Se10 Sn1 Ti4 (P-3m1, no. 164)
functional: DFT-LDA
density of states within about 0.4 eV of the Fermi level: 0.366 states/eV per atom

As1 B4 Ga2 Sb5 (Pmm2, no. 25)
functional: DFT (PBEsol)
density of states within about 0.4 eV of the Fermi level: 0.073 states/eV per atom
shear modulus (Hill average): 57.91 GPa
Young's modulus (Hill average): 141.8 GPa
Poisson's ratio (Hill average): 0.224
Vickers hardness (empirical estimate): 8.744 GPa
longitudinal speed of sound in a polycrystal: 5.242 km/s